Simulation summary

Formula & Symmetry & System & experiment & Functional & Remark & Largest atomic spin magnetic moment [μB] \\
\hline
La3NiAlS7 & P63 & - & - & r2SCAN+rVV10 & not the ground state & 1.420 \\
orthorhombic CaMn$_{2}$NAs & #63 & - & - & optB88-vdW+U & - & 4.078 \\
Ba2CuP2O8 & C2/m & - & - & HISS & not the ground state & 0.800 \\
Ba2BiTaO6 & R-3 & Sn substituting for Ta, 1 in 4 & - & DFT (r2SCAN) & - & 0.070 \\
NiCl2 & P63mc & sheet, 2 layers & - & TASK & - & 1.592 \\
spinel Yb$_{2}$MnSe$_{4}$ & - & neutral point defect $\mathrm{Vac_{Mn}}$, 28-atom supercell & - & DFT (PBEsol) & - & 3.719 \\
trigonal Li$_{9}$MgCo$_{2}$O$_{3}$ & #164 & - & - & DFT (PBEsol) & - & 1.735 \\
Mn4SnO8 & C2/m & - & - & DFT (LDA) & not the ground state & 3.894 \\
orthorhombic Gd$_{3}$InO$_{6}$ & #36 & - & - & DFT (r2SCAN) & - & 6.750 \\
tetragonal PuOBr (plutonium oxybromide) & #129 & (1 0 0)-oriented surface, 10.1 Å thick film & - & optPBE-vdW & - & 5.026 \\
alpha-BFO & - & - & ordered moment 3.75 μB (R3c, for Fe) & vdW-DF-cx & - & 3.615 \\
hexagonal BeLa$_{3}$CrS$_{7}$ & #173 & - & - & DFT (PBEsol) & not the ground state & 2.689 \\